Computed values

rhombohedral ZnTe [R3̄m], neutral zinc vacancy (V_Zn), 28 atoms/cell by rVV10 (remark: doubtful) → total spin moment m_s of the cell 0.139 μ_B, highest spin magnetic moment among all atomic sites 0.012 μ_B
rhombohedral WMn₃O₆ [R3], substitutional iron on the manganese site (Fe_Mn) (site 2 of 3), on 1 of 12 sublattice sites by TASK → total spin moment m_s of the cell 19 μ_B, highest spin magnetic moment among all atomic sites 4.561 μ_B